DFT results

Task: estimate the optB88-vdW//r²SCAN+rVV10 result for tris(acetylacetonato)rhodium adsorbed on clean TiN (100) facet (A = 1.78 nm² per cell) (remark: not checked against measurements; crowded by its periodic images; the adsorbed molecule has a nearly broken bond).
Answer: molecular E_ads, negative for exothermic adsorption -4.28 eV

Q: What does rev-vdW-DF2//r²SCAN+rVV10 give for tetrakis(dimethylamido)hafnium adsorbed on chlorinated monoclinic HfO2(-111) slab with a terminal Cl density of 2.3 nm⁻² and a bridging Cl density of 6.9 nm⁻² (A = 1.31 nm² per cell) (remark: not checked against measurements; includes the strain of a crowded layer)?
A: The molecular E_ads, negative for exothermic adsorption is -0.64 eV.

Q: What does ωB97M-V//r²SCAN+rVV10 give for tetrakis(ethylmethylamido)hafnium adsorbed on (101) face of α-cristobalite (SiO2) bearing 4.9 chlorine atoms per square nanometer (A = 1.63 nm² per cell) (remark: not checked against measurements)?
A: The molecular E_ads, negative for exothermic adsorption is -0.80 eV.

Q: What does optB88-vdW//r²SCAN+rVV10 give for Mo(CO)6 adsorbed on a full inhibitor layer of methanethiol (bound by MeSH → CH3S* + ½ H2; 8.1 per nm²), less one molecule per cell, on bare W(110) surface (A = 1.48 nm² per cell) (remark: not checked against measurements; the reference layer relaxed to a lower form)?
A: The molecular E_ads, negative for exothermic adsorption is -0.55 eV.

Task: estimate the rev-vdW-DF2//r²SCAN+rVV10 result for triisobutylaluminium adsorbed on a full inhibitor layer of aniline (bound by aniline → C6H6N* + ½ H2; 1.9 per nm²) on bare Ru(0001) surface (A = 1.57 nm² per cell) (remark: not checked against measurements).
Answer: molecular E_ads, negative for exothermic adsorption -1.67 eV